Calculated properties

TiSeTe (P-6m2) | LDA | density of electronic states g(E) within roughly 0.4 eV on either side of the Fermi level: 0.691 states/eV per atom
ordered Hf0.5Ti0.5Ge (Pmma, #51), Zr on the Hf site (Zr_Hf), 25% Zr substitution | GGA-PBE | density of electronic states g(E) within roughly 0.4 eV on either side of the Fermi level: 0.547 states/eV per atom
NbWTe4 (P-6m2, #187), As on the Te site (As_Te) (next to 3 W), 1 of 16 replaced | r²SCAN (remark: doubtful: the average over energy may be far from the value at the Fermi level itself, and can even change the other way) | density of electronic states g(E) within roughly 0.4 eV on either side of the Fermi level: 0.514 states/eV per atom
HfZrC2 (R-3m) | GGA-PBEsol | density of electronic states g(E) within roughly 0.4 eV on either side of the Fermi level: 0.141 states/eV per atom
HfTiS2Se2, Bi substituting for Hf in a sheet, 25% Bi | GGA-PBE | density of electronic states g(E) within roughly 0.4 eV on either side of the Fermi level: 0.175 states/eV per atom
Sr2HfRuO6 (I4/m, #87), Cl on the O site (Cl_O) (6-fold site), 16.7% Cl substitution | GGA-PBEsol (remark: doubtful) | density of electronic states g(E) within roughly 0.4 eV on either side of the Fermi level: 0.283 states/eV per atom | spin polarization near E_F: -50.72 %
SnGeSi (P3m1, #156), B on the Si site (B_Si) (next to 1 Ge and 3 Si), 25% B substitution | r²SCAN | density of electronic states g(E) within roughly 0.4 eV on either side of the Fermi level: 0.194 states/eV per atom
FeIrCo12 (R-3, #148) | revTPSS | density of electronic states g(E) within roughly 0.4 eV on either side of the Fermi level: 1.057 states/eV per atom | spin polarization near E_F: -55.98 % | maximum site-projected spin moment: 2.624 μ_B